bixbyite yttrium sesquioxide, F on the O site paired with N on the O site | PBE0 | (+/3+) thermodynamic transition level above the valence band edge 1.87 eV | (0/+) thermodynamic transition level above the valence band edge 2.52 eV | (2-/0) thermodynamic transition level above the valence band edge 5.74 eV
W0.25Cr0.75B (I41/amd), random alloy | DFT (r2SCAN) | formation energy -0.40 eV/atom
Zr$_3$CoRu$_2$ (P4/mmm, tetragonal), neutral vacant Co site, Co-rich regime | DFT (r2SCAN) | ΔE$_f$ 1.45 eV
(100)-oriented Zr$_2$Sn surface (Pnma, orthorhombic), terminated by Zr over Zr and Sn | DFT (r2SCAN) | half the trace of the surface stress tensor (tensile positive) 0.7 N/m
(110)-oriented Ti$_3$Rh$_2$Pt surface (Cmmm, orthorhombic), terminated by a half-occupied layer of Pt over Ti | DFT (r2SCAN) | workfunction 4.12 eV
quartz (silicon(IV) oxide) (P3$_2$21, trigonal), Mg on the Si site paired with Cu at an interstitial site | hybrid DFT (HSE06) (remark: the host may rearrange around Mg_Si–Cu_i(-3); Mg_Si–Cu_i(-3) may not be converged; Mg_Si–Cu_i can rearrange into a lower defect) | spin magnetic moment in the -3 charge state 0 Bohr magnetons
(010)-oriented vanadium trifluoride oxide surface (P2$_1$/c, monoclinic), terminated by O over F and F | r2SCAN+rVV10 | E$_{surf}$ 0.21 J m⁻²
lanthanum silver oxysulfide (P4/nmm, tetragonal), vacant O site | r2SCAN with HSE06 band edges (remark: further charges may be stable; The perfect crystal gains by a distortion that a defect or a carrier set off in another calculation, so it is probably unstable at 0 K, and these numbers are for the undistorted form) | zero-phonon line for hole capture in charge state +1 1.78 eV | lattice reorganization energy λ (h⁺ capture, initial q = +1) 0.56 eV | avg. phonon energy (h⁺ capture at q = +1) 34 meV | Huang–Rhys factor (lower bound) for hole capture in the +1 charge state 16.4 | classical hole capture barrier from the configuration coordinate diagram (initial charge +1) 0.67 eV | emission maximum assuming radiative hole capture by a center of charge +1 1.23 eV
SrCa$_2$Se$_3$ (P$\bar{3}$m1, trigonal), La on the Sr site, growth conditions giving the lowest defect formation energy | r2SCAN+rVV10 with HSE06 band edges | midgap formation energy -0.75 eV
(01$\bar{1}$)-oriented C$_7$H$_7$NO$_5$U surface (P$\bar{1}$, triclinic), terminated by H (out of CH) over H, C, a half-occupied layer of C, H, C, O, C (out of CH) and HN, from the bulk band edges | hybrid DFT (HSE06) | EA 2.93 eV
thorium nitride iodide (P4/nmm, tetragonal), Th self-interstitial, growth conditions giving the lowest defect formation energy | r2SCAN+rVV10 with HSE06 band edges | midgap formation energy 4.18 eV
zinc-blende GaAs (F-43m), Si on Ga's site next to a vacancy of As | hybrid DFT (HSE06) (remark: Si_Ga–v_As can rearrange into a lower defect; shallow levels aren't counted) | highest stable charge state q$_{max}$ 2 e
(001)-oriented iron digermanide surface (C2/m, monoclinic), terminated by Ge over Fe | DFT (r2SCAN) | E$_{surf}$ 1.21 J m⁻²
zircon-type hafnium(IV) silicate (I4$_1$/amd, tetragonal), W$_\text{i}$ migration, charge state +6 | DFT (r2SCAN) | migration energy (E$_m$) parallel to [0 0 1] 1.37 eV | upper bound on the 3D migration barrier 2.03 eV
Cs$_2$Ac$_2$ZrSe$_6$ (C2/m, monoclinic), vacant Zr site | r2SCAN+rVV10 with HSE06 band edges (remark: further charges may be stable) | no. of unpaired e⁻ (charge +2) 0.00 | no. of unpaired e⁻ (charge 0) 0.00 | no. of unpaired e⁻ (charge -3) 1 | no. of unpaired e⁻ (charge -4) 0.00
cadmium diphosphide (I4$_1$22, tetragonal), C on the P site, growth conditions giving the lowest defect formation energy | r2SCAN with HSE06 band edges (remark: further charges may be stable) | charge-state +1 formation energy (E$_F$ at the VB maximum) 2.42 eV | charge-state 0 formation energy (E$_F$ at the VB maximum) 2.90 eV | charge-state -1 formation energy (E$_F$ at the VB maximum) 3.32 eV
HoMoB$_4$ (Pbam, orthorhombic), vacant Mo site, growth conditions giving the lowest defect formation energy | r2SCAN with HSE06 band edges (remark: further charges may be stable) | charge-state -1 formation energy (E$_F$ at the VB maximum) 3.91 eV | charge-state -2 formation energy (E$_F$ at the VB maximum) 4.00 eV | charge-state -3 formation energy (E$_F$ at the VB maximum) 4.70 eV | charge-state -4 formation energy (E$_F$ at the VB maximum) 5.85 eV
aluminium nitride, S on the N site paired with Si on the Al site | DFT (r2SCAN) | E$_{rel}$ (lowest found at r = 3.08 Å, q = +2, zero at the nearest pair) 0.02 eV | E$_{rel}$ (lowest found at r = 3.64 Å, q = +2, zero at the nearest pair) -0.20 eV | E$_{rel}$ (lowest found at r = 4.37 Å, q = +2, zero at the nearest pair) -0.31 eV
Zn$_2$Si$_2$As$_3$P (C2, monoclinic), Co on the Zn site | r2SCAN with HSE06 band edges | no. of unpaired e⁻ (charge 0) 3 | no. of unpaired e⁻ (charge -1) 2
Ni(Ta$_x$Sb$_{1-x}$)$_2$O$_6$ (x = 0.75) (P4$_2$/mnm, tetragonal), random solid solution | r2SCAN+U | site-averaged size of the atomic-sphere spin moment on nickel 1.71 Bohr magnetons
alpha-trisilicon tetranitride, O on the N site, direct coordinates 0.0 0.69 0.04, Wyckoff symbol 6c | r2SCAN with HSE06 band edges | emission FWHM at 300 K for hole capture in charge state -1 0.83 eV
Cu$_2$CdGeTe$_2$Se$_2$ (C2, monoclinic), vacant Se site, growth conditions giving the lowest defect formation energy | r2SCAN+rVV10 with HSE06 band edges (remark: further charges may be stable) | charge-state 0 formation energy (E$_F$ at the VB maximum) 1.53 eV
(100)-oriented ScGeO surface (P4/nmm, tetragonal), terminated by ScGeO over ScGeO | DFT (r2SCAN) | half the trace of the surface stress tensor (tensile positive) 0.9 N/m
Pb$_2$SeI$_2$ (R$\bar{3}$m, rhombohedral) | r2SCAN+rVV10 | monolayer thickness between outermost atomic centers 7.35 Å | layer strain upon isolation from the bulk 0.0 % | basal spacing of the crystal 10.66 Å | minimum interlayer atom–atom distance 4.19 Å